- triclinic GdNb2O6 (P-1): r2SCAN shear modulus 56 GPa, Young's modulus 145 GPa
- rhombohedral Sc7Co8Sn7 (R3): r2SCAN shear modulus 56 GPa, Young's modulus 138 GPa
- triclinic Ti8NbSi15O47N (P1): r2SCAN shear modulus 66 GPa, Young's modulus 165 GPa
- orthorhombic Fe14CoGa (Cmmm): r2SCAN shear modulus 79 GPa, Young's modulus 206 GPa